{"compound": "indium gallium zinc oxide", "space_group": "R3m", "system": "sodium dopant on a gallium site, single-mode RTA at T = 300 K, ordered approximant, net defect charge -2 e, 1×10²⁶ defects/m³, e-ph scattering omitted", "method": "r2SCAN + T-matrix and Boltzmann transport", "remark": "this method missed its lab check on dopants that give free carriers; the defect's scattering is probably a little low; the real, disordered material conducts heat much less well", "phonon mean free path (MFP) at which cumulative κ reaches 50% of the total [nm]": 190}
{"compound": "IrCl(CO)3 adsorbed on Al/Ir-terminated IrAl(110) precovered with 7.8 H per nm²", "system": "1.02 nm² cell", "method": "RPBE//rev-vdW-DF2", "remark": "the same calculation in rev-vdW-DF2 missed its lab check on clean surfaces; a bond is so stretched that an adsorbate may be little more than its pieces; an adsorbed state may be short-lived", "binding energy to the surface (negative if bound) [eV]": -1.43}
{"compound": "amorphous In-Ga-Zn oxide (In:Ga:Zn = 2:3:1)", "system": "Ga atom (neighbours O at 1.82, 1.83, 1.85 and 1.93 Å; nearest metal In at 3.03 Å; 2.91 Å from the defect) at interstitial H (charge +1; as a hydroxyl; nearest metals Ga at 2.4 Å, Ga at 2.5 Å, Ga at 2.9 Å, Ga at 2.9 Å and In at 3.4 Å)", "method": "HSE06 ΔSCF on r2SCAN geometries", "remark": "not checked against measurements; a learned potential made the glass; without the cell's charged background, about 0.2 eV higher per unit of positive charge", "Ga 2p chemical shift in binding energy, referenced to the average of all Ga sites in the defect-free film [eV]": 0.15}
{"compound": "o-hafnia", "space_group": "Pca21", "system": "aluminum dopant on a hafnium site neighboring a tantalum dopant on a hafnium site, charge -1, spin 1/2, about C1 symmetry, nucleus: O with 1 Ta at 2.11 Å and 3 Hf at 2.12 to 2.26 Å, 2.11 Å from the atom with the most spin", "method": "DFT-HSE06", "remark": "the electron may be partly the host's own", "oxygen-17 hyperfine interaction tensor eigenvalue closest to zero [MHz]": 4.51, "intermediate-magnitude principal value of the ¹⁷O hyperfine tensor [MHz]": 5.41, "principal component of A(¹⁷O) with the largest absolute value [MHz]": -6.04, "A_iso^core(¹⁷O) [MHz]": 1.38}
{"compound": "β-Si3N4(0001) with NH2 and NH coverages of 6.0 and 6.0 nm⁻²", "system": "band of the N-H stretch of hydrogen-bonded NH2 bonded to Si (the higher in wavenumber of 2 such; one mode per cell) at the reacting site before the step N-H* + N-Hf(NH2)3* → (N)2Hf(NH2)2* + NH3 (earlier: HfCl4 binds at N-H and loses Cl as HCl, then NH3 replaces the grafted group's Cl with NH2, releasing HCl (three times)), supercell cross-section 1.5 nm²", "method": "r2SCAN+rVV10", "mean internuclear distance r of the bonds taking part in the stretch [angstrom]": 1.023, "k∥ (Cartesian, interatomic, along the bond) [eV/Å²]": 37.4, "H···N H-bond distance [angstrom]": 2.16}
{"compound": "the reaction Ni(CH2CHCH)* → Ni* + CH2CHCH* on Al/Ni-terminated NiAl(110) precovered with 6.4 Al(CH3) per nm²", "system": "0.94 nm² cell", "method": "rev-vdW-DF2", "remark": "this method missed its lab check on clean surfaces' barriers; the layer rearranges into a higher form than its reference, and a lower one may exist; an adsorbed state may be short-lived", "barrier height from the adsorbed reactant to the transition state [eV]": 0.53, "Ea,rev (from separately adsorbed products) [eV]": 0.61}
{"compound": "wurtzite zinc(II) oxide", "space_group": "P63mc", "system": "molybdenum dopant on a zinc site, charge +2, spin 1, about C3v symmetry, nucleus: Zn with 4 O at 1.96 to 2.03 Å, 3.45 Å from the atom with the most spin, mean of 3 alike", "method": "DFT-HSE06", "CQ(⁶⁷Zn) [MHz]": 7.77, "quadrupolar asymmetry parameter ηQ": 0.45, "net spin within the atom's Voronoi cell [electrons]": 0.004, "l = 0 projected spin population in the atom's PAW sphere [electrons]": 0.002, "p-projected spin magnetization within the atom's PAW sphere [electrons]": 0.002, "Nd↑ − Nd↓ in the atom's PAW sphere [electrons]": 0.001}
{"compound": "otherwise hydrogen-terminated Si(001)-2×1 surface", "system": "reaction F* + H* → HF(g) (recombinative desorption) at facing atoms of two dimer rows (Si-F and Si-H), slab area 2.36 nm² per cell", "method": "HSE06-D3(BJ)//r2SCAN+rVV10 with a ωB97M-V cluster correction", "remark": "r2SCAN+rVV10 missed its lab check on barriers", "activation energy [eV]": 3.54, "reverse activation energy relative to the adsorbed products [eV]": 0.03}
{"compound": "substrate-free ZrO2 film 6 cation layers thick, cut parallel to the (101) plane of the tetragonal P42/nmc crystal", "system": "indexed on a 3.6 × 3.6 × 5.2 Å cell, with 2 H2O taken up on each face, doped with 2 La for Zr and 1 O vacancy per 45 Å² cell, dopants in the outermost cation layer", "method": "r2SCAN+rVV10", "remark": "not checked against measurements; includes a lasting rearrangement of the host", "energy of solution of lanthanum from hexagonal La2O3, forming monoclinic ZrO2 [eV per La]": -0.579}
{"compound": "second transition state in the aqueous cleavage of the Si-O bond of Si(CH2OH)(OH)2-OSiH3 (a cluster model of a low-k film or a silane's monolayer) by HF2⁻", "system": "3 further explicit waters, etchant at 1 mol/L, associative path; at this point: Si-O breaks and H transfer", "method": "ωB97M-V/SMD//B3LYP-D4", "Wiberg bond index of the Si–O bond to the leaving group": 0.30, "IAO partial charge of the central Si [e]": 1.80, "charge of the departing O atom in the intrinsic atomic orbital basis [e]": -0.92}
{"compound": "overall CoSi2(s) deposition reaction from CoH(PF3)4(g), Si2Cl6(g) and 5/2 H2(g), releasing 4 PF3(g) and 6 HCl(g)", "method": "ωB97M-V with measured sublimation enthalpies and rev-vdW-DF2's formation energy of the solid", "remark": "this method missed its lab check", "enthalpy change of the reaction at 298 K [eV]": 3.77}
{"compound": "Co atom inserted into amorphous Sc2O3", "system": "cell average, taking the minimum-energy configuration from each cell", "method": "HSE06 on r2SCAN geometries", "remark": "not checked against measurements; a learned potential made the glass; an electronic state is unsure", "(0/−) defect level above the top of the valence band [eV]": 5.07}